amorphous phase of In-Ga-Zn-O with 1:4:1 cation stoichiometry, H atom (neighbours Zn at 1.62 Å (which has 3 O), Ga at 1.68 Å (4 O); nearest O at 2.56 and 2.56 Å) at an O vacancy holding one H (charge +1; as H on metal; the missing O was bonded to 2 Ga and 1 Zn; nearest metals Zn at 1.6 Å, Ga at 1.7 Å, Ga at 3.1 Å, Ga at 3.1 Å and Ga at 3.3 Å) by LAK on r2SCAN geometries (remark: such values missed their lab check, which had only other elements; a learned potential made the glass) -> electric quadrupole coupling constant C_Q of the ²H nucleus 0.114 MHz, electric-field-gradient (EFG) asymmetry η 0.02
indium gallium oxide (amorphous, 3 In per 1 Ga), H atom (of a hydroxyl; nearest O at 0.972 and 2.37 Å; its O has In at 2.17 Å (which has 6 O), In at 2.20 Å (6 O)) at interstitial H (charge -1; as a hydroxyl; nearest metals In at 2.4 Å, In at 2.6 Å, In at 2.8 Å, In at 2.8 Å and In at 3.5 Å) by LAK on r2SCAN geometries (remark: such values missed their lab check, which had only other elements; a learned potential made the glass; it may ionize in a larger cell; metals trap two of the electrons, and in HSE06 such forms are almost never as stable as charge +1; includes a lasting rearrangement of the glass) -> electric quadrupole coupling constant C_Q of the ²H nucleus 0.280 MHz, electric-field-gradient (EFG) asymmetry η 0.06
amorphous Ga-Zn oxide (Ga:Zn = 1:5), H atom (neighbours Zn at 1.63 Å (which has 3 O), Zn at 1.77 Å (4 O); nearest O at 2.57 and 2.66 Å) at an O vacancy holding two H (charge 0; as two H on metals; the missing O was bonded to 4 Zn; nearest metals Zn at 2.0 Å, Zn at 2.1 Å, Zn at 2.4 Å, Zn at 2.8 Å and Zn at 2.9 Å) by r²SCAN (remark: such values missed their lab check, which had only other elements; a learned potential made the glass; includes a lasting rearrangement of the glass; the sign means little, as η is near 1) -> electric quadrupole coupling constant C_Q of the ²H nucleus 0.045 MHz, electric-field-gradient (EFG) asymmetry η 0.89
indium zinc oxide (amorphous, 1 In per 2 Zn), H atom (of a hydroxyl; nearest O at 0.970 and 2.68 Å; its O has Zn at 2.00 Å (which has 4 O), Zn at 2.03 Å (4 O), Zn at 2.13 Å (4 O)) at interstitial H (charge -1; as a hydroxyl; nearest metals Zn at 2.3 Å, In at 2.4 Å, Zn at 2.5 Å, Zn at 2.6 Å and In at 3.1 Å) by HSE06 on r2SCAN geometries (remark: such values missed their lab check, which had only other elements; a learned potential made the glass; it may ionize in a larger cell; metals trap two of the electrons, and in HSE06 such forms are almost never as stable as charge +1; includes a lasting rearrangement of the glass) -> electric quadrupole coupling constant C_Q of the ²H nucleus 0.290 MHz, electric-field-gradient (EFG) asymmetry η 0.03
gallium zinc oxide (amorphous, 5 Ga per 1 Zn), H atom (of a hydroxyl; nearest O at 0.968 and 2.15 Å; its O has Ga at 1.90 Å (which has 3 O), Ga at 1.97 Å (5 O)) at interstitial H (charge -1; as a hydroxyl; nearest metals Ga at 2.4 Å, Ga at 2.5 Å, Zn at 2.8 Å, Ga at 2.9 Å and Ga at 3.0 Å) by LAK on r2SCAN geometries (remark: such values missed their lab check, which had only other elements; a learned potential made the glass; metals trap two of the electrons; includes a lasting rearrangement of the glass) -> electric quadrupole coupling constant C_Q of the ²H nucleus 0.287 MHz, electric-field-gradient (EFG) asymmetry η 0.05
amorphous phase of In-Ga-Zn-O with 3:1:1 cation stoichiometry, H atom (neighbours Ga at 1.58 Å (which has 4 O); nearest O at 2.53 and 2.60 Å; H at 1.77 Å) at an O vacancy holding two H (charge +2; as one H on metal and a hydroxyl; the missing O was bonded to 1 In and 2 Ga; nearest metals Ga at 1.9 Å, Ga at 2.2 Å, In at 2.8 Å, In at 3.4 Å and In at 3.5 Å) by HSE06 on r2SCAN geometries (remark: such values missed their lab check, which had only other elements; a learned potential made the glass) -> electric quadrupole coupling constant C_Q of the ²H nucleus 0.073 MHz, electric-field-gradient (EFG) asymmetry η 0.04
amorphous Ga-Zn oxide (Ga:Zn = 2:1), H atom (neighbours Ga at 1.55 Å (which has 3 O); nearest O at 2.68 and 2.72 Å) at interstitial H (charge -1; as H on metal; nearest metals Ga at 1.6 Å, Ga at 3.3 Å, Ga at 3.4 Å, Ga at 3.5 Å and Ga at 3.5 Å) by LAK on r2SCAN geometries (remark: such values missed their lab check, which had only other elements; a learned potential made the glass; usually not the lowest form at this charge) -> electric quadrupole coupling constant C_Q of the ²H nucleus 0.079 MHz, electric-field-gradient (EFG) asymmetry η 0.02
amorphous phase of In-Ga-Zn-O with 2:3:1 cation stoichiometry, H atom (neighbours In at 1.90 Å (which has 5 O), In at 1.97 Å (6 O); nearest O at 2.48 and 2.53 Å) at interstitial H (charge -1; as H on metal; nearest metals In at 1.9 Å, In at 2.0 Å, Ga at 3.0 Å, Ga at 3.2 Å and In at 3.4 Å) by LAK on r2SCAN geometries (remark: such values missed their lab check, which had only other elements; a learned potential made the glass; the structure isn't a minimum in HSE06; usually not the lowest form at this charge) -> electric quadrupole coupling constant C_Q of the ²H nucleus 0.041 MHz, electric-field-gradient (EFG) asymmetry η 0.65